1. SiF2 adsorbate on NH2/NH-terminated β-Si3N4(0001) (6.0 NH2 nm⁻², 6.0 NH nm⁻²), molecular adsorbate, areal density 0.67 nm⁻²: r2SCAN+rVV10 (remark: at best metastable, as a reacted form is lower in r2SCAN+rVV10) net Bader charge on the adsorbate -0.04 e, vacuum level shift on adsorption 1.05 eV
2. Ru(EtCp)(dmpd) adsorbed on Ru(0001) precovered with 0.6 (EtCp) per nm², 1.59 nm² cell, dmpd: 2,4-dimethylpentadienyl: rev-vdW-DF2 net Bader charge on the adsorbate -0.06 e, work function change on adsorption -0.75 eV, highest harmonic wavenumber of the adsorbate 3118 cm-1
3. Rh(acac)(CO)2 adsorbed on Rh(111) precovered with 5.7 NH per nm², 1.57 nm² cell, acac: acetylacetonate: rev-vdW-DF2 net Bader charge on the adsorbate -0.50 e, work function change on adsorption 0.23 eV, highest harmonic wavenumber of the adsorbate 3091 cm-1
4. atomic O adsorbed on Mo(110) precovered with 1.1 PhEt per nm², 1.75 nm² cell, PhEt: ethylbenzene: rev-vdW-DF2 net Bader charge on the adsorbate -1.10 e, work function change on adsorption 0.00 eV, highest harmonic wavenumber of the adsorbate 483 cm-1
5. Ti(OMe)4 adsorbed on α-cristobalite SiO2(101) with 4.9 single silanols per nm², molecular adsorbate, areal density 0.61 nm⁻²: r2SCAN+rVV10 net Bader charge on the adsorbate 0.08 e, vacuum level shift on adsorption -0.76 eV
6. EtOH adsorbed on fluorinated bixbyite Y2O3(111), with 3.1 bridging F per nm², coverage 0.52 per nm², intact: r2SCAN+rVV10 net Bader charge on the adsorbate -0.01 e, vacuum level shift on adsorption -0.19 eV
7. acetone adsorbed on 4H-SiC(0001), with one OH on each top Si atom, molecular adsorbate, areal density 1.02 nm⁻²: r2SCAN+rVV10 (remark: an idealized termination) net Bader charge on the adsorbate 0.02 e, vacuum level shift on adsorption -0.58 eV
8. SiH3Cl on Si-terminated tetragonal MoSi2(112) in the presence of preadsorbed fluorine (14.5 × 10¹⁴ atoms/cm²), 1.24 nm² surface supercell: rev-vdW-DF2 (remark: the surface itself rearranges; the layer has a lower arrangement that the search missed; may include a further rebuilding of the surface) net Bader charge on the adsorbate 0.06 e, work function change on adsorption -0.33 eV, highest harmonic wavenumber of the adsorbate 2211 cm-1
9. Si(CH3)2(OCH(CH2N(CH3)2)(CH3)) adsorbed on Cu(111): rev-vdW-DF2 net Bader charge on the adsorbate 0.05 e, work function change on adsorption (one adsorbate per 1.41 nm²) -1.16 eV, highest harmonic wavenumber of the adsorbate 3054 cm-1
10. Cl adatom on NH2/H-terminated GaN(10-10) (one NH2 per top Ga, one H per top N), 1.01 adsorbates per nm²: r2SCAN+rVV10 net Bader charge on the adsorbate -0.79 e, vacuum level shift on adsorption 0.76 eV, magnitude of the adsorbate's Hirshfeld spin moment 0.00 μB
11. O2 adsorbed on hydroxylated bixbyite In2O3(111), with 3.4 bridging OH per nm², coverage 0.56 per nm², intact: r2SCAN+rVV10 net Bader charge on the adsorbate -0.03 e, vacuum level shift on adsorption -0.04 eV, magnitude of the adsorbate's Hirshfeld spin moment 1.95 μB
12. MoCpN adsorbed on Mo/N-terminated β-Mo2N(001): rev-vdW-DF2 net Bader charge on the adsorbate -0.59 e, work function change on adsorption (one adsorbate per 1.08 nm²) -0.21 eV, highest harmonic wavenumber of the adsorbate 3157 cm-1